Calculated properties

rubidium sodium magnesium phosphide RbNaMg₂P₂ (P4mm), strontium dopant on a rubidium site, sublattice concentration 1/8
functional: DFT-r2SCAN
remark: doubtful
net spin magnetisation per cell: 0.500 μB
max. atomic spin moment ms: 0.027 μB

stannite Cu2ZnGeS4 (I-42m), Cr substituting for Ge, 1 in 5
functional: DFT-PBEsol
net spin magnetisation per cell: 2 μB
max. atomic spin moment ms: 1.941 μB

Al8 As1 P7 (Amm2), neutral phosphorus vacancy (site 2 of 5), periodic cell with 32 atoms
functional: r²SCAN+D3(BJ)
remark: doubtful
net spin magnetisation per cell: 1 μB

Ba3 Mg1 Nb1 O9 Ta1 (P3m1), neutral barium vacancy (site 2 of 3), periodic cell with 30 atoms
functional: DFT-r2SCAN
net spin magnetisation per cell: 2 μB
max. atomic spin moment ms: 0.331 μB

Ba6SSe5 (C2/m), Sb substituting for Se (site 2 of 3), 1 in 20
functional: r²SCAN+D3(BJ)
net spin magnetisation per cell: 1 μB
max. atomic spin moment ms: 0.593 μB

Ge1 La2 Mo1 O8 (I-4), aluminum dopant on a germanium site, sublattice concentration 1/5
functional: r²SCAN+rVV10
net spin magnetisation per cell: 1 μB
max. atomic spin moment ms: 0.192 μB

calcium vanadium nitride Ca₃VN₃ (Cmcm), tin dopant on a vanadium site, sublattice concentration 1/4
functional: DFT (LDA)
net spin magnetisation per cell: 0.919 μB
max. atomic spin moment ms: 0.110 μB

manganese carbide Mn₄C (Pm-3m), neutral manganese vacancy (12-fold site), periodic cell with 40 atoms
functional: DFT-PBEsol
remark: doubtful: a reported test of magnetic order or of stability may not show what is said of it
net spin magnetisation per cell: 6.525 μB
max. atomic spin moment ms: 3.155 μB

titanium trisulphide (P2₁/m), lead dopant on a sulfur site (site 3 of 3), sublattice concentration 1/24
functional: DFT-r2SCAN
net spin magnetisation per cell: 1.994 μB
max. atomic spin moment ms: 0.420 μB

2H-molybdenum(IV) selenide, calcium dopant on a molybdenum site, dopant: Ca, 12.5%
functional: HSE06+D3(BJ)
remark: doubtful
net spin magnetisation per cell: 2 μB

Cs3 P1 S3 (R3m), neutral cesium vacancy, periodic cell with 28 atoms
functional: DFT-PBEsol
remark: doubtful: the cell isn't fully relaxed
net spin magnetisation per cell: 1 μB
max. atomic spin moment ms: 0.087 μB

intermetallic Ru₂CoAl₃ (P4/nmm), neutral antisite ruthenium on the aluminum sublattice (8-fold site), periodic cell with 24 atoms
functional: DFT (LDA)
remark: doubtful
net spin magnetisation per cell: 0.902 μB